As1 Br3 Ca2 Sr1 [P4/mmm, tetragonal]
functional: PET-OMat-S (machine-learned potential)
bulk modulus K: 32 GPa

Ge3 Pb1 Si2 [Cm, monoclinic]
functional: PET-OMat-S (machine-learned potential)
bulk modulus K: 53 GPa

Se3 Te1 [P3121, trigonal]
functional: PBE+D3(BJ)
bulk modulus K: 29 GPa

Nb1 O6 Pb2 Zr1 [Fm-3m, cubic]
functional: MACE-MPA-0 (machine-learned potential)
bulk modulus K: 158 GPa

Ag2 O8 Re1 Tc1 [I-4, tetragonal]
functional: MACE-MPA-0 (machine-learned potential)
bulk modulus K: 28 GPa

indium nitride [F-43m, cubic]
functional: PET-MAD-S 1.6 (machine-learned potential)
bulk modulus K: 138 GPa
experimental value: InN (wurtzite, P63mc): bulk modulus 125 GPa (X-ray diffraction)

ordered AlAs0.25P0.75 [P-43m, cubic]
functional: GFN1-xTB (tight binding)
bulk modulus K: 70 GPa

Li2H4O2BrCl [P21/m]
functional: SevenNet-0 (machine-learned potential)
bulk modulus K: 24 GPa

ordered Sn0.2Ge0.1Si0.7 [Cm, monoclinic]
functional: GFN1-xTB (tight binding)
bulk modulus K: 81 GPa

Al1 Co1 Cu1 [F-43m, cubic]
functional: EAM (force field)
bulk modulus K: 113 GPa

In5GaAl2As8 [Pm]
functional: PET-OMat-S (machine-learned potential)
bulk modulus K: 53 GPa

cubic gallium phosphide
functional: DFT (PBE)
bulk modulus K: 78 GPa
experimental value: bulk modulus 88.7 GPa (zincblende)

Al2InGaN4 [Pm]
functional: DFT (PBE)
bulk modulus K: 166 GPa

Si2 Ti1 W1 [P-6m2, hexagonal]
functional: DFT (PBE)
bulk modulus K: 170 GPa

zinc-blende indium antimonide
functional: RPBE
bulk modulus K: 34 GPa
experimental value: bulk modulus 45.6 GPa (zincblende, ultrasonic)

Cd1 Hg3 Mg2 S6 [Cm, monoclinic]
functional: PET-OMAD-S (machine-learned potential)
bulk modulus K: 58 GPa